{"compound": "Mg2CoAs2O8", "space_group": "P-1, no. 2", "method": "HSEsol", "magnetic moment [μB/atom]": 0.23}
{"compound": "Ba2Ca3Ag2", "space_group": "C2/m, no. 12", "system": "(110) surface, 4.2 Å film", "method": "MS0", "density of states within about 0.2 eV of the Fermi level [states/eV per atom]": 0.959}
{"compound": "Zr2TaSnSe8", "space_group": "Pm, no. 6", "system": "freestanding sheet, 2 layers", "method": "MGGAC", "density of states within about 0.2 eV of the Fermi level [states/eV per atom]": 0.261}
{"compound": "Fe3Co4Ga", "space_group": "P4/mmm, no. 123", "system": "neutral Fe-site vacancy (site 3 of 3), 32-atom cell", "method": "r2SCAN+rVV10", "density of states within about 0.4 eV of the Fermi level [states/eV per atom]": 0.509, "spin polarisation near the Fermi level [%]": -37.12, "net spin moment of the cell [μB]": 54.59, "largest spin moment on one atom [μB]": 3.000}